Formula & System & Method & Remark & Result \\
\hline
HBr adsorbed on Ge(100)-(2×1) with one OH and one H per dimer, all OH on the same side of the row & molecularly adsorbed at 0.78 per nm² & r2SCAN+rVV10 & at best metastable, as a reacted form is lower in r2SCAN+rVV10 & slab deformation energy 0.04 eV; adsorbate deformation energy 0.00 eV; interaction energy between the deformed adsorbate and the deformed surface -0.36 eV; non-local dispersion part of the adsorption energy -0.17 eV; change in vibrational zero-point energy (ZPE) due to adsorption 0.04 eV; highest adsorbate harmonic frequency 2515 cm^-1 \\
an O vacancy near the interface of amorphous HfO2 on amorphous In2O3 & 5.4 Å into the amorphous HfO2 from interface 1, total charge +1, reaction: H in the O vacancy → the vacancy + H on a nearby anion & HSE & one path at one site in one model; an end point may not be fully relaxed; the products have a lower arrangement; not checked against measurements & backward barrier 0.42 eV; energy of reaction (final minus initial state) 1.92 eV \\
polar Pca2₁ phase of HfO2 with 6.25 cat.% Sc and 6.25 cat.% Ta & cell and ions relaxed to zero stress, single Hf28Sc2Ta2O64 SQS cell, single-domain state, 1 along the long axis, 3 along P measured from the fluorite phase & r2SCAN+rVV10 & not checked against measurements & piezoelectric modulus d33 -2.0 pm/V; piezoelectric modulus d31 -2.9 pm/V; piezoelectric modulus d32 -1.8 pm/V; piezoelectric modulus d15 -2.7 pm/V; piezoelectric modulus d24 6.6 pm/V; d33,f of a substrate-clamped film along the c axis -3.42 pm/V \\
gas-phase oxidative addition NbCp(CO)3 + H2 → NbH2Cp(CO)3 & - & PW6B95-D3(BJ)//ωB97X-D3(BJ) & the same calculation in ωB97M-V missed its lab check on transition metals' reaction enthalpies & ΔH_rxn at 298 K -72.9 kJ mol⁻¹ \\
reaction Ta(NH)* → TaN* + H* on N-terminated ε-TaN(10-11) & - & optB88-vdW//rev-vdW-DF2 & this method puts whole depositions too far uphill & ΔE_rxn (species adsorbed separately) -0.82 eV \\
the gas-phase reaction Al(N(CH3)2)2F → Al(N(CH3)2)(CH3N)F + CH3 & - & a collision-limit estimate on r2SCAN-D4//PBE0-D3(BJ) with Lindemann falloff & not checked against measurements & upper bound on the rate constant as log10(k/s⁻¹), 300 °C, 100 Pa N2 -10.0 \\
β-Si3N4(0001) with 6.0 OH and 6.0 NH per nm² & reaction O-H* + MoO2Cl2 → O-MoO2Cl* + HCl at a full inhibitor layer of (dimethylamino)trimethylsilane (bound by SiMe3(NMe2) + H* → SiC3H9* + C2H7N; 2.0 per nm²), 1.50 nm² cell & rev-vdW-DF2//r2SCAN+rVV10 & not checked against measurements; from a constrained structure, not a true saddle; the slab has a lower form & TS energy relative to separated reactants 0.91 eV; Ea from the adsorbed state 1.20 eV \\
the gas-phase reaction Al(CH3)2F → Al(CH2)F + CH4 & - & optB88-vdW//PBE0-D3(BJ) & the same calculation in ωB97M-V missed its lab check on main-group barriers & Eyring activation enthalpy at 298 K (single step) 310.9 kJ mol⁻¹ \\
isolated Se⁰–Os⁰ atom pair & lowest-lying state found, central collision (b = 0), energy in the centre-of-mass frame & scalar-relativistic PBE0 & not checked against measurements & r_min at 300 eV 0.916 Å; r_min at 1000 eV 0.679 Å; r_min at 3000 eV 0.503 Å \\
gas-phase formation of Hf(HCOO)F3 and HF from HfF4 and HCOOH by protonolysis & - & r2SCAN-D4//ωB97X-D3(BJ) & the same calculation in ωB97M-V missed its lab check on transition metals' reaction enthalpies & ΔH_rxn at 298 K 13.5 kJ mol⁻¹ \\
a-In-Zn-O (cation ratio In:Zn = 1:1) & O atom (bonded to 2 In and 2 Zn; 2.48 Å from the defect) at interstitial H (charge -1; as a hydroxyl; nearest metals Zn at 2.4 Å, Zn at 2.5 Å, In at 2.5 Å, In at 2.6 Å and In at 2.7 Å) & HSE06 on r2SCAN geometries & such values missed their lab check; a learned potential made the glass; it may ionize in a larger cell; metals trap two of the electrons, and in HSE06 such forms are almost never as stable as charge +1; includes a lasting rearrangement of the glass & C_Q (e²qQ/h) of ¹⁷O 2.10 MHz \\
a-In-Ga-O (cation ratio In:Ga = 1:1) & O atom (bonded to 3 In at 2.03 to 2.07 Å), quenched structure 2, no defects & r²SCAN & such values missed their lab check; a learned potential made the glass & C_Q (e²qQ/h) of ¹⁷O 5.29 MHz; EFG asymmetry parameter η 0.12 \\